Calculated properties

Calculations on GdFe4Ga2Al6 [Immm] with DFT (PBE) yield a mean atomic volume of 14.7 Å³/atom.